Crystal  System  Method  Ge-F distance at the transition state (a bond that the reaction forms) [Å]  F-H distance at the transition state (a bond that the reaction forms) [Å]  Ge-H distance at the transition state (a bond that the reaction forms) [Å]  F-H distance at the transition state (a bond that the reaction breaks, shorter of two) [Å]  F-H distance at the transition state (a bond that the reaction breaks, longer of two) [Å]  Scissile Ge–Ge bond length in the transition-state geometry [Å]
hydrogen-terminated germanium (110) with one Ge-H bond per top-layer atom  etch step (*Ge)(*GeH)2GeF + HF(g) + HF(g) → (*Ge)(*GeH)GeF2 + *GeH2 + HF(g) (HF breaking the Ge-Ge chain bond, with a second HF as the proton's relay), simulation cell of 1.36 nm²  r2SCAN+rVV10  2.31  1.18  1.73  1.11  1.51  2.84